We ran DD-RSH-CAM on Ba2CaTe3 [P-3m1, trigonal] and found that its calculated smallest direct gap is 3.200 eV. When C6N6O3 [P63/m, hexagonal] is calculated with r2SCAN+D3(BJ), the calculated smallest direct gap is 2.651 eV. We ran HSE06 hybrid DFT on MgIn2GeO6 [R3] and found that its calculated smallest direct gap is 3.804 eV. We ran M06-2X on BaSrAuSb [F-43m] and found that its calculated smallest direct gap is 3.154 eV. We ran DFT (PBEsol) on LiScRhP [F-43m] and found that its calculated smallest direct gap is 1.199 eV. We ran B3LYP on C5P4 [R3c, rhombohedral] and found that its calculated smallest direct gap is 3.937 eV. We ran MS-PBEl on BiHBr2 [P63/mmc] and found that its calculated smallest direct gap is 1.221 eV. We ran HSE06 hybrid DFT on TlAlMo2O8 [P-3m1] and found that its calculated smallest direct gap is 5.317 eV.